TiN(111) ending in a complete oxygen layer at the would-be nitrogen sites, with every third O atom bonded to H, WF6 adsorbed, 0.93 nm² periodic slab model by r²SCAN+rVV10 (remark: not checked against measurements; crowded by its periodic images; the adsorbed molecule is an ion) -> adsorption energy for molecular (undissociated) adsorption, negative if favourable -0.97 eV
amorphous Si3N4 with 4.3 NH2 and 4.3 NH per nm², HfCl4 adsorbed on a full inhibitor layer of HCOOH (bound by HCOOH + NH2* → CHO2* + NH3; 4.3 per nm²), 1.16 nm² cell by rev-vdW-DF2//r²SCAN+rVV10 (remark: not checked against measurements; one patch of a glass that a learned potential made; the slab has a lower form) -> adsorption energy for molecular (undissociated) adsorption, negative if favourable -1.37 eV
amorphous SiO2 with 4.1×10¹⁴ OH/cm², C6H6 adsorbed, 1.45 nm² periodic slab model by optB88-vdW//r²SCAN+rVV10 (remark: not checked against measurements; one patch of a glass that a learned potential made; the slab has a lower form) -> adsorption energy for molecular (undissociated) adsorption, negative if favourable -0.84 eV
bare Ru(0001) slab, HfCl4 adsorbed on a full inhibitor layer of hexafluoroacetylacetone (enol) (bound by Hhfac → C5HO2F6* + ½ H2; 2.5 per nm²), less one molecule per cell,, 1.57 nm² periodic slab model by r²SCAN+rVV10 (remark: not checked against measurements) -> adsorption energy for molecular (undissociated) adsorption, negative if favourable -2.97 eV
bare W(110) slab, benzaldehyde adsorbed, 1.13 nm² periodic slab model by optB88-vdW//r²SCAN+rVV10 (remark: not checked against measurements) -> adsorption energy for molecular (undissociated) adsorption, negative if favourable -3.87 eV
bare Cu(111) slab, benzenethiol adsorbed, 0.88 nm² periodic slab model by optB88-vdW//r²SCAN+rVV10 (remark: not checked against measurements) -> adsorption energy for molecular (undissociated) adsorption, negative if favourable -0.97 eV
amorphous HfO2 with 6.7 OH per nm², tetrakis(dimethylamido)hafnium adsorbed on a full inhibitor layer of trimethoxy(propyl)silane (bound by Si(nPr)(OMe)3 + H* → SiC5H13O2* + CH4O; 2.5 per nm²), less one molecule per cell,, 1.19 nm² cell by ωB97M-V//r²SCAN+rVV10 (remark: not checked against measurements; one patch of a glass that a learned potential made) -> adsorption energy for molecular (undissociated) adsorption, negative if favourable -1.05 eV
amorphous Si2N2O with 1.7 NH2, 3.4 OH and 3.4 NH per nm², Si3H8 adsorbed, 1.18 nm² cell by optB88-vdW//r²SCAN+rVV10 (remark: not checked against measurements; one patch of a glass that a learned potential made; the slab has a lower form) -> adsorption energy for molecular (undissociated) adsorption, negative if favourable -0.72 eV
OH-covered Cu2O(100) (5.6 bridging OH per nm²), a model for native Cu oxide, acetic acid adsorbed, 1.43 nm² periodic slab model by r²SCAN+rVV10 (remark: not checked against measurements) -> adsorption energy for molecular (undissociated) adsorption, negative if favourable -0.94 eV
amorphous Ta2O5 with 4.7×10¹⁴ OH/cm², MoF6 adsorbed, 1.27 nm² periodic slab model by optB88-vdW//r²SCAN+rVV10 (remark: not checked against measurements; includes a surface proton's move; one patch of a glass that a learned potential made; the slab has a lower form) -> adsorption energy for molecular (undissociated) adsorption, negative if favourable -1.48 eV
bare Mo(110) slab, trimethylindium adsorbed on a full inhibitor layer of aniline (bound by aniline → C6H6N* + ½ H2; 2.6 per nm²), less one molecule per cell,, 1.54 nm² periodic slab model by r²SCAN+rVV10 (remark: not checked against measurements) -> adsorption energy for molecular (undissociated) adsorption, negative if favourable -2.16 eV
amorphous Al2O3 with 7.2×10¹⁴ OH/cm², Mo(CO)6 adsorbed on a full inhibitor layer of aniline (bound by aniline + OH* → C6H6N* + H2O; 4.5 per nm²), less one molecule per cell,, 1.11 nm² periodic slab model by rev-vdW-DF2//r²SCAN+rVV10 (remark: not checked against measurements; one patch of a glass that a learned potential made; the slab has a lower form) -> adsorption energy for molecular (undissociated) adsorption, negative if favourable -0.42 eV